crystal & case & functional & remark & log10 of the reaction rate per free site (s⁻¹) from the gas at 1 Torr and 25 °C & log10 of the reaction rate per free site (s⁻¹) from the gas at 1 Torr and 250 °C & log10 of the reaction rate per free site (s⁻¹) from the gas at 1 Torr and 600 °C & log10(k/s⁻¹) from the adsorbed state at 25 °C & log10(k/s⁻¹) from the adsorbed state at 250 °C \\
\hline
Si(100)-(2×1), with one Br on each dimer atom & etch step Br2(g) → Br (held as an anion, near the surface but with no covalent bond to it) + Br (on its neighbour Si and the site's own Si), with the surface's Si-Si (the named bond) parted (the first reaction of Br2 near the Si-Si back bond of (*Si)2SiBr2; once the site has reacted with 1 Br2), 1.18 nm² cell & transition-state theory on HSE06-D3(BJ)//r²SCAN+rVV10 with a ωB97M-V cluster correction & r2SCAN+rVV10 missed its lab check on barriers; another bond may react more easily; includes the strain of a crowded layer; one ligand starts as a bridge to another atom & -22.7 & -12.1 & -6.3 & -15.7 & -3.8 \\